{"compound": "Na2Cr2TiS6", "space_group": "C2/m", "method": "r²SCAN", "nearest-neighbour bond length d(Cr–S) [Å]": 2.42, "nearest-neighbour bond length d(Ti–S) [Å]": 2.44, "nearest-neighbour bond length d(Na–S) [Å]": 2.83}
{"compound": "vanadium(III) oxyfluoride", "space_group": "C2", "method": "r2SCAN+U", "nearest-neighbour bond length d(V–O) [Å]": 1.86, "nearest-neighbour bond length d(V–F) [Å]": 2.06}
{"compound": "AgC2N5", "space_group": "P2_1/c", "method": "r²SCAN", "nearest-neighbour bond length d(C–N) [Å]": 1.16, "dNN(N–N) [Å]": 1.32, "nearest-neighbour bond length d(Ag–N) [Å]": 2.23}
{"compound": "AgPuSe2", "space_group": "P-421m", "method": "r2SCAN+rVV10", "nearest-neighbour bond length d(Ag–Se) [Å]": 2.73, "nearest-neighbour bond length d(Pu–Se) [Å]": 2.89}
{"compound": "TaMnRuSn", "space_group": "F-43m", "method": "r²SCAN", "nearest-neighbour bond length d(Mn–Sn) [Å]": 2.70, "nearest-neighbour bond length d(Ta–Mn) [Å]": 2.70, "nearest-neighbour bond length d(Ta–Ru) [Å]": 2.70}
{"compound": "RhGaGe", "space_group": "F-43m", "method": "r²SCAN", "nearest-neighbour bond length d(Rh–Ga) [Å]": 2.54, "nearest-neighbour bond length d(Rh–Ge) [Å]": 2.54}
{"compound": "Sc4CuIn3", "space_group": "P4/mmm", "method": "r²SCAN", "nearest-neighbour bond length d(Sc–Cu) [Å]": 2.79, "nearest-neighbour bond length d(Sc–In) [Å]": 3.11}
{"compound": "Cs3Hg2F9", "space_group": "P-3m1", "method": "r²SCAN", "nearest-neighbour bond length d(Hg–F) [Å]": 2.12, "nearest-neighbour bond length d(Cs–F) [Å]": 3.11}
{"compound": "Ni14GeAs", "space_group": "P4/mmm", "method": "r²SCAN", "dNN(Ni–Ni) [Å]": 2.46, "nearest-neighbour bond length d(Ni–As) [Å]": 2.49, "nearest-neighbour bond length d(Ni–Ge) [Å]": 2.49}
{"compound": "Rb2KPuBr6", "space_group": "P21/c", "method": "r2SCAN+rVV10", "nearest-neighbour bond length d(Pu–Br) [Å]": 2.85, "nearest-neighbour bond length d(K–Br) [Å]": 3.16, "nearest-neighbour bond length d(Rb–Br) [Å]": 3.39}
{"compound": "Pb2PaVO6", "space_group": "P2_1/c", "method": "r²SCAN", "nearest-neighbour bond length d(V–O) [Å]": 2.00, "nearest-neighbour bond length d(Pa–O) [Å]": 2.16, "nearest-neighbour bond length d(Pb–O) [Å]": 2.45}
{"compound": "Cr3TeI6Cl", "space_group": "P3m1", "method": "r2SCAN+U+rVV10", "nearest-neighbour bond length d(Cr–Cl) [Å]": 2.55, "nearest-neighbour bond length d(Cr–Te) [Å]": 2.72, "nearest-neighbour bond length d(Cr–I) [Å]": 2.74}
{"compound": "Hf2CoIr", "space_group": "Fm-3m", "method": "r²SCAN", "nearest-neighbour bond length d(Hf–Co) [Å]": 2.79, "nearest-neighbour bond length d(Hf–Ir) [Å]": 2.79}
{"compound": "Zr4Fe3Rh", "space_group": "Pmmm", "method": "r²SCAN", "nearest-neighbour bond length d(Zr–Fe) [Å]": 2.73, "nearest-neighbour bond length d(Zr–Rh) [Å]": 2.80}
{"compound": "La3AgAu3", "space_group": "Imm2", "method": "r²SCAN", "nearest-neighbour bond length d(Ag–Au) [Å]": 2.71, "dNN(Au–Au) [Å]": 2.93, "nearest-neighbour bond length d(La–Au) [Å]": 3.07}
{"compound": "Gd3Rh2Cd3", "space_group": "P-62m", "method": "r²SCAN", "nearest-neighbour bond length d(Gd–Rh) [Å]": 2.92, "nearest-neighbour bond length d(Rh–Cd) [Å]": 2.98}
{"compound": "C14H11AgN6O3", "space_group": "P-1", "method": "r2SCAN+rVV10", "nearest-neighbour bond length d(N–H) [Å]": 1.01, "nearest-neighbour bond length d(C–H) [Å]": 1.08, "nearest-neighbour bond length d(O–N) [Å]": 1.25, "nearest-neighbour bond length d(C–N) [Å]": 1.33, "nearest-neighbour bond length d(Ag–N) [Å]": 2.22}
{"compound": "Hf4SnC2Bi", "space_group": "P-6m2", "method": "r²SCAN", "nearest-neighbour bond length d(Hf–C) [Å]": 2.28, "nearest-neighbour bond length d(Hf–Sn) [Å]": 3.07, "nearest-neighbour bond length d(Hf–Bi) [Å]": 3.09}
{"compound": "Cs4Pr3BiS8", "space_group": "R-3m", "method": "r2SCAN+rVV10", "nearest-neighbour bond length d(Bi–S) [Å]": 2.87, "nearest-neighbour bond length d(Pr–S) [Å]": 2.88, "nearest-neighbour bond length d(Cs–S) [Å]": 3.48}
{"compound": "KTl2CuCl5", "space_group": "I4cm", "method": "r2SCAN+U+rVV10", "nearest-neighbour bond length d(Cu–Cl) [Å]": 2.22, "nearest-neighbour bond length d(Tl–Cl) [Å]": 3.05, "nearest-neighbour bond length d(K–Cl) [Å]": 3.35}
{"compound": "CuNiFeTe3", "space_group": "P2_1/m", "method": "r2SCAN+rVV10", "nearest-neighbour bond length d(Ni–Te) [Å]": 2.48, "nearest-neighbour bond length d(Cu–Te) [Å]": 2.56, "nearest-neighbour bond length d(Ni–Fe) [Å]": 2.62}
{"compound": "K2NpO2Br4", "space_group": "C2/m", "method": "r2SCAN+rVV10", "nearest-neighbour bond length d(Np–O) [Å]": 1.75, "nearest-neighbour bond length d(Np–Br) [Å]": 2.81, "nearest-neighbour bond length d(K–Br) [Å]": 3.36}
{"compound": "Sr2CaUAs4", "space_group": "P2/m", "method": "r2SCAN+rVV10", "nearest-neighbour bond length d(U–As) [Å]": 2.73, "nearest-neighbour bond length d(Ca–As) [Å]": 2.97, "nearest-neighbour bond length d(Sr–As) [Å]": 3.07}
{"compound": "KAc(SO4)2", "space_group": "P-1", "method": "r²SCAN", "nearest-neighbour bond length d(S–O) [Å]": 1.47, "nearest-neighbour bond length d(Ac–O) [Å]": 2.57, "nearest-neighbour bond length d(K–O) [Å]": 2.74}